First-principles data

A Pd_Au center in tetragonal MnAuZn6 (space group P4/mmm) (site fraction 1/4) was studied in PBEsol+DMFT, where its largest lasting moment of a d shell in the paramagnet equals 2.807 μB and its largest instantaneous moment of a d shell equals 3.054 μB.